Computed values

According to SCAN, a sheet of GeSb2Te4 in R3m (1 layer) (remark: doubtful) has an electron affinity of 4.25 eV.
According to PBEsol, a Pb substitutional on Li (PbLi) in LiCNS in #186 (1-in-8 replacement) has a net spin moment of the cell of 0.999 μB and a largest spin moment on one atom of 0.236 μB.
According to revPBE, titanium orthosilicate in #109 (remark: doubtful: it includes the strain energy of another functional's geometry) has a formation energy of -2.58 eV/atom.
At the HSE06@PBE level, ordered Si0.5Ge0.5 in #156 shows a theoretical smallest direct gap of 1.336 eV.
At the LDA level, a neutral N vacancy (site 1 of 8) in ScGa4Al3N8 in Pm (32-atom cell, from the pure elements) (remark: doubtful: it includes the strain energy of another functional's geometry) shows a formation energy of 3.73 eV.
According to MS2, silicon disulfide (001) in #205 (film thickness 11.4 Å) (remark: doubtful: the cells may differ in a second way, such as a distortion that only some of them made, so their differences needn't come from the stated change) has a theoretical smallest direct gap of 2.607 eV.
At the r²SCAN level, the (311) surface of ThB6 in Pm-3m (3.7 Å film) shows a theoretical band gap of 0.00 eV. Measurements on bulk ThB6 (CaB6 type, Pm-3m) find a band gap of 0 eV (a metal, no gap).
At the PBEsol level, NiCo2Si6 in Immm shows a lattice constant a of 3.765 Å, a lattice constant b of 5.326 Å, a lattice constant c of 11.28 Å, a density of 5.064 g/cm³, a mean distance to the nearest neighbour of 2.296 Å and a shortest distance between two atoms of 2.290 Å.
According to PET-OMat-S (machine-learned potential), YVAs4 in #31 (remark: without LO-TO splitting) has a highest zone-center phonon of 257 cm-1.
At the r²SCAN level, B2 IrGa (110) (film thickness 8.7 Å) shows a work function of 5.16 eV.
According to PBE, NaAlO2 in P41212 has a volume of 12.9 Å³/atom.
At the AM05 level, the (100) surface of CdZn2S2Se in Imm2 (3.9 Å film) shows a theoretical smallest direct gap of 2.748 eV.
At the LAK level, ordered PdPtSi1.5Ge0.5 in #6 (remark: doubtful: it includes the strain energy of another functional's geometry) shows a formation energy of -0.41 eV/atom.
According to HSE06, a neutral Se-on-S antisite (SeS) in a sheet of B6C3SeS2 (supercell size: 36 atoms) (remark: doubtful) has an electron affinity of 3.17 eV.
At the PBE+D3(BJ) level, a two-dimensional (2D) nanosheet of Ta3S5Te in #8 (1-layer slab) (remark: doubtful) shows a density of states within about 0.2 eV of the Fermi level of 0.336 states/eV per atom.
At the LDA level, a neutral As-on-Cd antisite (AsCd) in cadmium diarsenide in #98 (supercell size: 24 atoms) (remark: doubtful) shows a net spin moment of the cell of 0.001 μB and a largest spin moment on one atom of 0.000 μB.
According to HSE06@PBE, a two-dimensional (2D) nanosheet of aluminum nitride has an electron affinity of 2.17 eV.
According to PBEsol, Ba substituting for Th in ThSbTe in P4/nmm (1 in 8) has a substitution energy of -0.81 eV.
At the HSE06@PBE level, the (11-20) surface of CaGaGeH in P3m1 (6.2 Å film) shows a theoretical smallest direct gap of 0.921 eV.
According to r²SCAN, ScTaPb3Ge in #5 has a density of states within about 0.4 eV of the Fermi level of 0.500 states/eV per atom.
According to r²SCAN, ZrTa2C3 (010) in #71 (film thickness 9.1 Å) has a theoretical band gap of 0.00 eV.
According to revPBE, zirconium carbosulfide MAX phase (11-20) in #194 (film thickness 8.5 Å) has a density of states within about 0.2 eV of the Fermi level of 0.446 states/eV per atom.
According to PBE, the (100) surface of HfO2 in P42/nmc (3.5 Å film) has an electron affinity of 2.37 eV. Measurements on HfO2 (phase not stated) find an electron affinity of 2.7 eV.
According to PBE, chalcopyrite CuAlS2 in I-42d has a lattice constant a of 5.348 Å, a lattice constant c of 10.57 Å, a density of 3.397 g/cm³, a mean distance to the nearest neighbour of 2.296 Å and a shortest distance between two atoms of 2.285 Å. In experiments on it, a = 5.333, c = 10.435 Å (chalcopyrite, single crystal, X-ray powder diffraction) and the density is 3.47 g/cm³ (chalcopyrite).
At the PBEsol level, iron diantimonide (010) in #58 (film thickness 6.4 Å) (remark: doubtful) shows a density of states within about 0.2 eV of the Fermi level of 0.662 states/eV per atom.
At the AM05 level, Ti2CN in #166 shows a density of states within about 0.4 eV of the Fermi level of 0.328 states/eV per atom.
At the r2SCAN+rVV10 level, Ba2MnO3 in #15 (remark: not the ground state) shows a largest spin moment on one atom of 3.815 μB.
At the PBE level, the (11-20) surface of CoAgAs4 in R-3m (4.2 Å film) (remark: doubtful) shows a density of states within about 0.2 eV of the Fermi level of 0.407 states/eV per atom.
According to LDA, the (110) surface of Pb2SeS in P4/mmm (9.2 Å film) has an ionization potential of 4.73 eV.
At the PBE level, the (0001) surface of hexagonal Na3P in P63/mmc (17.7 Å film) shows an ionization potential of 2.67 eV.
At the PBE level, Ag3Sn (100) in #59 (film thickness 9.6 Å) shows a density of states within about 0.2 eV of the Fermi level of 0.276 states/eV per atom.
At the RPBE level, the (010) surface of In2AlPAs2 in Cm (6.2 Å film) shows an ionization potential of 5.04 eV.